With r2SCAN meta-GGA, we obtain for an O atom (bonded to 4 Zn; 3.76 Å from the defect) at an O vacancy (charge +2; the missing O was bonded to 4 Zn; nearest metals Zn at 2.1 Å, Zn at 2.4 Å, Zn at 2.5 Å, Zn at 3.1 Å and Zn at 3.2 Å) in a-InZnO (In:Zn = 1:5) (remark: such values missed their lab check; a learned potential made the glass; includes a lasting rearrangement of the glass) a ¹⁷O quadrupolar coupling constant C_Q of -2.54 MHz and a ηQ of 0.20.

With r2SCAN meta-GGA, we obtain for an O atom (bonded to 2 In, 1 Ga and 1 Zn; 2.84 Å from the defect) at an O vacancy with one H 3.2 Å away (charge -1; as H on metal; the missing O was bonded to 1 In, 1 Ga and 1 Zn; the metals nearest to the vacant site are In at 1.7 Å, In at 2.0 Å, In at 2.3 Å, Zn at 2.3 Å and Zn at 3.7 Å) in amorphous In-Ga-Zn-O (In:Ga:Zn = 5:1:6) (remark: such values missed their lab check; a learned potential made the glass; the structure isn't a minimum in HSE06; metals trap two of the electrons, and in HSE06 such forms are almost never as stable as charge +1) a ¹⁷O quadrupolar coupling constant C_Q of 3.23 MHz and a ηQ of 0.43.

Calculations on an O atom (bonded to 3 In; 2.83 Å from the defect) at interstitial H (charge +1; as a hydroxyl; nearest metals Ga at 2.5 Å, In at 2.7 Å, Ga at 2.9 Å, In at 3.1 Å and Zn at 3.1 Å) in a-InGaZnO₄ obtained at a quenching rate of 3 K ps⁻¹ with r2SCAN meta-GGA (remark: such values missed their lab check; a learned potential made the glass) yield a ¹⁷O quadrupolar coupling constant C_Q of 4.62 MHz and a ηQ of 0.58.

Calculations on an O atom (bonded to 2 In and 1 Zn at 1.95 to 2.07 Å) in amorphous In-Ga-Zn-O (In:Ga:Zn = 2:1:2) (quenched, defect-free, sample ID 7) with r2SCAN meta-GGA (remark: such values missed their lab check; a learned potential made the glass; the sign means little, as η is near 1) yield a ¹⁷O quadrupolar coupling constant C_Q of 5.05 MHz and a ηQ of 0.99.

With r2SCAN meta-GGA, we obtain for an O atom (bonded to 1 In and 3 Zn at 1.96 to 2.09 Å) in a-InZnO (In:Zn = 1:2) (quenched, defect-free, sample ID 4) (remark: such values missed their lab check; a learned potential made the glass) a ¹⁷O quadrupolar coupling constant C_Q of 1.82 MHz and a ηQ of 0.33.

With HSE06 on r²SCAN geometries, we obtain for an O atom (bonded to 3 Ga; 2.60 Å from the defect) at interstitial H (charge -1; as a hydroxyl; nearest metals Ga at 2.4 Å, Ga at 2.6 Å, In at 2.7 Å, Ga at 2.9 Å and In at 2.9 Å) in amorphous In-Ga oxide (In:Ga = 1:2) (remark: such values missed their lab check; a learned potential made the glass; metals trap two of the electrons, and in HSE06 such forms are almost never as stable as charge +1; includes a lasting rearrangement of the glass) a ¹⁷O quadrupolar coupling constant C_Q of 6.26 MHz.

Calculations on an O atom (bonded to 2 Ga and 2 Zn; 2.62 Å from the defect) at an O vacancy (charge +2; the missing O was bonded to 2 Ga and 1 Zn; nearest metals Ga at 1.6 Å, Ga at 2.0 Å, Zn at 2.0 Å, Zn at 3.0 Å and Zn at 3.4 Å) in a-GaZnO (Ga:Zn = 1:1) with r2SCAN meta-GGA (remark: such values missed their lab check; a learned potential made the glass; includes a lasting rearrangement of the glass) yield a ¹⁷O quadrupolar coupling constant C_Q of -4.00 MHz and a ηQ of 0.39.

With r2SCAN meta-GGA, we obtain for an O atom (bonded to 1 In, 2 Ga and 1 Zn; 3.62 Å from the defect) at interstitial H (charge -1; as a hydroxyl; nearest metals Ga at 2.5 Å, Ga at 2.5 Å, Ga at 2.8 Å, In at 2.8 Å and In at 3.0 Å) in amorphous In-Ga-Zn-O (In:Ga:Zn = 1:2:1) (remark: such values missed their lab check; a learned potential made the glass; it may ionize in a larger cell; metals trap two of the electrons, and in HSE06 such forms are almost never as stable as charge +1; includes a lasting rearrangement of the glass) a ¹⁷O quadrupolar coupling constant C_Q of 1.46 MHz and a ηQ of 0.13.

With LAK on r²SCAN geometries, we obtain for an O atom (bonded to 2 Ga and 2 Zn; 3.61 Å from the defect) at an O vacancy holding two H (charge +2; as one H on metal and a hydroxyl; the missing O was bonded to 1 Ga and 3 Zn; nearest metals Ga at 1.7 Å, Zn at 2.3 Å, Zn at 2.8 Å, Zn at 3.0 Å and Zn at 3.4 Å) in a-GaZnO (Ga:Zn = 1:2) (remark: such values missed their lab check; a learned potential made the glass) a ¹⁷O quadrupolar coupling constant C_Q of 1.46 MHz.

With HSE06 on r²SCAN geometries, we obtain for an O atom (bonded to 3 In and 1 Zn at 1.98 to 2.35 Å) in amorphous In-Zn oxide (In:Zn = 2:1) (defect-free, quenched sample 5) (remark: such values missed their lab check; a learned potential made the glass) a ¹⁷O quadrupolar coupling constant C_Q of 2.25 MHz.

With HSE06 on r²SCAN geometries, we obtain for an O atom (bonded to 1 Ga and 3 Zn; 2.68 Å from the defect) at interstitial H (charge +1; as a hydroxyl; nearest metals Zn at 2.3 Å, Zn at 2.4 Å, Zn at 2.5 Å, Ga at 2.8 Å and Zn at 2.8 Å) in amorphous In-Ga-Zn-O (In:Ga:Zn = 1:3:6) (remark: such values missed their lab check; a learned potential made the glass) a ¹⁷O quadrupolar coupling constant C_Q of 2.21 MHz.

With LAK on r²SCAN geometries, we obtain for an O atom (bonded to 4 In; 2.91 Å from the defect) at interstitial H (charge -1; as a hydroxyl; nearest metals In at 2.5 Å, In at 2.6 Å, In at 2.7 Å, In at 2.8 Å and In at 2.9 Å) in amorphous In₂O₃ (a-In₂O₃) (remark: such values missed their lab check; a learned potential made the glass; it may ionize in a larger cell; metals trap two of the electrons, and in HSE06 such forms are almost never as stable as charge +1; includes a lasting rearrangement of the glass) a ¹⁷O quadrupolar coupling constant C_Q of 1.67 MHz.